DFT results

Crystal	Space group	System	Method	Result
ZnBaSi	P63/mmc	-	HSE	density of states within about 0.2 eV of the Fermi level 0.141 states/eV per atom
Al3Ni2Co3Ti2	P4mm	-	r²SCAN	density of states within about 0.2 eV of the Fermi level 0.582 states/eV per atom; spin polarisation near the Fermi level 14.62 %; largest spin moment on one atom 1.235 μB
Sr2AuCd3	Imm2	-	MS-PBEl	density of states within about 0.2 eV of the Fermi level 0.651 states/eV per atom
Co3RuGeSi3	R3	-2% (0001) biaxial strain	DFT-LDA	density of states within about 0.2 eV of the Fermi level 0.693 states/eV per atom; spin polarisation near the Fermi level -10.37 %; largest spin moment on one atom 0.149 μB; energy relative to the unstrained cell 11.30 meV/atom; mean in-plane stress, positive in tension -8.047 GPa